Simulation summary

Task: estimate the r²SCAN with HSE06 band edges result for P on Sn's site in rutile SnO2 (space group P42/mnm) (in the growth that favours it most, with chemical potentials relative to the elements of -1.86 eV for P and -0.3 eV for Sn) (remark: not checked against measurements).
Answer: defect formation energy at the valence band maximum (q = +1) 0.40 eV and midgap formation energy 1.83 eV

Q: What does LAK on r²SCAN geometries give for an O atom (bonded to 1 In, 1 Ga and 2 Zn; 2.68 Å from the defect) at interstitial H (charge -1; as H on metal; nearest metals Zn at 1.6 Å, In at 2.0 Å, Zn at 3.2 Å, Zn at 3.3 Å and In at 3.7 Å) in low-density a-InGaZnO₄ (ρ = 5.53 g/cm³) (remark: such values missed their lab check; a learned potential made the glass; usually not the lowest form at this charge; the sign means little, as η is near 1)?
A: The NQCC C_Q for ¹⁷O is 2.74 MHz.

Q: What does PBEsol on rescaled r²SCAN geometries give for the O–vacancy complex in cubic Au (space group Fm3̄m) (O next to 3 Au) (remark: not checked against measurements)?
A: The binding energy of interstitial oxygen to the vacancy excluding ZPE (positive for attraction) is 0.62 eV and the Eb(O–vacancy) for interstitial O (positive = bound, incl. r²SCAN ZPE) is 0.64 eV.

Q: What does r²SCAN+rVV10 give for Be-substituted m-phase Hf₀.₅Zr₀.₅O₂ (P21/c) with a Be cation fraction of 3.12% and a compensating O-vacancy fraction of 1.56% (clamped to the polar phase's (001) plane at +2% biaxial strain, in its own lowest orientation, one quasi-random Zr16Hf15BeO63 cell) (remark: not checked against measurements)?
A: The mean static dielectric constant at fixed strain is 18.1, the clamped out-of-plane static permittivity, with the long and twofold axes both in the film plane is 20.2, the orientationally averaged ε∞ is 4.64, the lowest eigenvalue of the clamped static dielectric tensor is 15.2, the intermediate principal clamped static permittivity ε^S is 18.7 and the largest principal static dielectric constant at fixed strain is 20.3.

Task: estimate the B2GP-PLYP-D3(BJ)//ωB97X-D3(BJ) result for the production of NCO⁻ plus SiF₃ by dissociative attachment of a free electron to vapor-phase SiF₃(NCO) (remark: not checked against measurements).
Answer: thermochemical threshold Eth(0 K) 1.96 eV

Task: estimate the r²SCAN+rVV10 result for AlN (wurtzite), Mg content 25% and Mo content 8.33% of cation sites (stress-free, one quasi-random Al32Mg12Mo4N48 cell).
Answer: mean Al charge state from Bader partitioning, positive for electron loss 2.49 e, mean Mo charge state from Bader partitioning, positive for electron loss 2.25 e, mean Mg charge state from Bader partitioning, positive for electron loss 1.70 e and mean N charge state from Bader partitioning, positive for electron loss -2.27 e

Q: What does transition-state theory on optB88-vdW//r²SCAN+rVV10 give for the reaction [C5H7O2]* + HfCp2Me2 → Me* + [C5H7O2]Hf(C5H5)2Me (HfCp2Me2 = bis(cyclopentadienyl)dimethylhafnium) at a full inhibitor layer of acetylacetone (enol) (bound by Hacac + NH2* → C5H7O2* + NH3; 3.4 per nm²) on amorphous Si3N4 with 4.3 NH2 and 4.3 NH per nm² (1.16 nm² cell, gas at 10 Pa) (remark: not checked against measurements; from a constrained structure, not a true saddle; its edge-sharing tetrahedra may be unusually reactive; one patch of a glass that a learned potential made; the final products' energy is unknown; the slab has a lower form; with estimated vibrations)?
A: The log10 of the net rate per site in s⁻¹ at 150 °C, ignoring competing reactions is -54.7, the log10 of the net rate per site in s⁻¹ at 250 °C, ignoring competing reactions is -44.9 and the log10 of the net rate per site in s⁻¹ at 350 °C, ignoring competing reactions is -38.1.

Task: estimate the r²SCAN result for the hop of a host Zr atom into an adjacent Zr vacancy in orthorhombic ZrSi (space group Cmcm) (3.44 Å jump with fractional vector 0, 0.29, -0.5) (remark: not checked against measurements).
Answer: activation barrier for the jump 4.78 eV